DFT results

Task: estimate the HSE06 result for La2Pd2SnAs (P-6m2, #187).
Answer: calculated Eg 0.00 eV

Experimentally, unstrained PdSb2 (Pa-3) has a band gap of 0 eV (a metal, no gap).
Task: estimate the PBEsol result for PdSb2 (Pnnm, #58) (+1.2% uniaxial strain along [010]).
Answer: calculated Eg 0.00 eV